Calculated properties

Calculations on Pt in place of one Si atom in the top plane of the Si-terminated ZrSi2(021) surface (axes c < a < b) with RPBE on rescaled rev-vdW-DF2 geometries (remark: the same calculation in rev-vdW-DF2 missed its lab check on pure metals) yield a Pt-for-Si substitution energy vs. solid platinum and silicon of -0.12 eV and a segregation energy ΔE_seg referenced to a like site 5.6 Å beneath the surface (negative values favour this site) of -0.42 eV.
Calculations on As in place of one Rh atom 4.0 Å below the Rh(110) surface with BEEF-vdW on rescaled rev-vdW-DF2 geometries (remark: the same calculation in rev-vdW-DF2 missed its lab check on pure metals) yield an energy change on replacing one rhodium atom with arsenic drawn from gaseous AsH3 less 3/2 H2, the removed atom going to solid rhodium of -0.97 eV and a segregation energy ΔE_seg referenced to a like site 5.2 Å beneath the surface (negative values favour this site) of -0.03 eV.
Calculations on a single B-for-Si substitution 4.5 Å deep in the Mo/Si-terminated (110) slab of tetragonal MoSi2 with rev-vdW-DF2 (remark: this method missed its lab check on pure metals) yield an energy change on replacing one silicon atom with boron drawn from gaseous BH3 less 3/2 H2, the removed atom going to solid silicon of 0.59 eV.
With BEEF-vdW on rescaled rev-vdW-DF2 geometries, we obtain for one boron atom incorporated on the nickel sublattice of NiSi at 0.3 Å below the Ni/Si-terminated (111) face (lattice parameters b < a < c) (remark: the same calculation in rev-vdW-DF2 missed its lab check on pure metals) an incorporation energy of B in place of Ni (B supplied by gaseous BH3 minus 3/2 H2, removed atom added to the ferromagnetic Ni crystal) of 1.07 eV and a segregation energy ΔE_seg referenced to a like site 4.0 Å beneath the surface (negative values favour this site) of -0.59 eV.